First-principles data

Crystal	Case	Functional	Remark	Log10 of the uptake rate on TiN(100) over that on SiO2 (150 °C)	Log10 of the uptake rate on TiN(100) over that on SiO2 (250 °C)	Log10 of the uptake rate on TiN(100) over that on SiO2 (350 °C)
adsorbate-free TiN(100) paired with non-crystalline SiO2 bearing 4.1 OH per square nanometre	initial uptake of ZrCl4 after the inhibitor butanethiol (100 Pa; a layer with a one-molecule gap in each cell wherever it stays), p_precursor = 10 Pa	transition-state theory on rev-vdW-DF2//r2SCAN+rVV10 (no better than guessing on published processes)	this method missed its lab check on sticking probabilities; first steps on ideal surfaces, not a film's selectivity; one patch of a glass that a learned potential made; the slab has a lower form; this approach missed its lab check on selectivity; uptake on TiN(100) is rough	-16.9	-14.3	-12.2